Calculated properties

Crystal, Space group, Theory, Result
orthorhombic MoNiP2, Pnma, r²SCAN, Fermi-level DOS projected onto Mo 4d orbitals (per eV per Mo atom) 0.54; Fermi-level DOS projected onto Ni 3d orbitals (per eV per Ni atom) 0.43; Fermi-level DOS projected onto P 3p orbitals (per eV per P atom) 0.19
monoclinic KSnTe3Zn, P2_1/m, r2SCAN+rVV10, Fermi-level DOS projected onto Zn 3d orbitals (per eV per Zn atom) 0.003; Fermi-level DOS projected onto Sn 5s orbitals (per eV per Sn atom) 0.43; Fermi-level DOS projected onto Sn 5p orbitals (per eV per Sn atom) 0.051; Fermi-level DOS projected onto Te 5s orbitals (per eV per Te atom) 0.005; Fermi-level DOS projected onto Te 5p orbitals (per eV per Te atom) 0.39
cubic BaBe13, Fm-3c, r²SCAN, Fermi-level DOS projected onto Ba 5d orbitals (per eV per Ba atom) 0.28
orthorhombic Au8GeMg2, Immm, r²SCAN, Fermi-level DOS projected onto Au 5d orbitals (per eV per Au atom) 0.078; Fermi-level DOS projected onto Ge 4s orbitals (per eV per Ge atom) 0.13; Fermi-level DOS projected onto Ge 4p orbitals (per eV per Ge atom) 0.38
Ba4Ir6O19, I23, r²SCAN, Fermi-level DOS projected onto Ba 5d orbitals (per eV per Ba atom) 0.032; Fermi-level DOS projected onto Ir 5d orbitals (per eV per Ir atom) 0.69; Fermi-level DOS projected onto O 2p orbitals (per eV per O atom) 0.19
ScCo4Sb2, P42/mnm, r²SCAN, Fermi-level DOS projected onto Sc 3d orbitals (per eV per Sc atom) 0.31; Fermi-level DOS projected onto Co 3d orbitals (per eV per Co atom) 0.68; Fermi-level DOS projected onto Sb 5s orbitals (per eV per Sb atom) 0.011; Fermi-level DOS projected onto Sb 5p orbitals (per eV per Sb atom) 0.14
tetragonal BaLa2Mn2O7, I4/mmm, r2SCAN+U, Fermi-level DOS projected onto Ba 5d orbitals (per eV per Ba atom) 0.002; Fermi-level DOS projected onto La 5d orbitals (per eV per La atom) 0.006; Fermi-level DOS projected onto La 4f orbitals (per eV per La atom) 0.003; Fermi-level DOS projected onto Mn 3d orbitals (per eV per Mn atom) 0.23; Fermi-level DOS projected onto O 2p orbitals (per eV per O atom) 0.060
ZrTi4Ir5, P4/mmm, r²SCAN, Fermi-level DOS projected onto Zr 4d orbitals (per eV per Zr atom) 1.00; Fermi-level DOS projected onto Ti 3d orbitals (per eV per Ti atom) 0.94; Fermi-level DOS projected onto Ir 5d orbitals (per eV per Ir atom) 0.33